- gaseous InH2(AsH3)⁺, singlet, cation of: (arsine)dihydridoindium: ωB97X-D3(BJ) In-H distance (center to ligand) 1.676 Å, In-As distance 2.732 Å, smallest As-In-H angle 103 degrees, largest As-In-H angle 105 degrees, H-In-H angle 151 degrees
- gaseous [InH2(OH)]2: PBE0-D3(BJ) In-H distance (centre to ligand) 1.713 Å, In-O distance (centre to ligand) 2.164 Å, intrinsic atomic orbital charge on the central In 0.82 e, Bader charge on the central In 1.39 e, distance between the two central atoms 3.341 Å
- gaseous InH3(AsH3): PBE0-D3(BJ) In-H distance (centre to ligand) 1.731 Å, In-As distance (centre to ligand) 2.897 Å, intrinsic atomic orbital charge on the central In 0.32 e, Bader charge on the central In 1.04 e
- gaseous InH(OH), name: hydrido(hydroxo)indium: ωB97X-D3(BJ) In-H distance (center to ligand) 1.756 Å, In-O distance 2.000 Å, H-In-O angle 114 degrees
- gaseous InH2I, name: dihydridoiodoindium: ωB97X-D3(BJ) In-H distance (center to ligand) 1.704 Å, In-I distance 2.628 Å, H-In-H angle 130 degrees, H-In-I angle 115 degrees
- gaseous InH(OMe)⁺, singlet, cation of: hydrido(methoxo)indium: ωB97X-D3(BJ) In-H distance (center to ligand) 1.638 Å, In-O distance 1.870 Å, H-In-O angle 173 degrees
- gaseous InH2(OH2)⁺, singlet, cation of: aquadihydridoindium: ωB97X-D3(BJ) In-H distance (center to ligand) 1.665 Å, In-O distance 2.269 Å, H-In-H angle 164 degrees, H-In-O angle 98 degrees
- gaseous InHBr, name: bromohydridoindium: ωB97X-D3(BJ) In-H distance 1.758 Å, In-Br distance 2.482 Å, Br-In-H angle 116 degrees
- gaseous InH2(NEtMe)⁺, doublet, cation of: (ethylmethylamido)dihydridoindium: ωB97X-D3(BJ) In-H distance (center to ligand) 1.681 Å, In-N distance 2.234 Å, H-In-H angle 150 degrees, H-In-N angle 105 degrees
- gaseous InH3(py)⁻, doublet, anion of: trihydrido(pyridine)indium: ωB97X-D3(BJ) In-H distance (center to ligand) 1.766 Å, In-N distance 2.178 Å, smallest H-In-H angle 113 degrees, largest H-In-H angle 115 degrees, smallest H-In-N angle 103 degrees, largest H-In-N angle 106 degrees
- gaseous InH2(NHtBu): PBE0-D3(BJ) In-H distance (centre to ligand) 1.710 Å, In-N distance (centre to ligand) 2.016 Å, intrinsic atomic orbital charge on the central In 0.66 e, Bader charge on the central In 1.23 e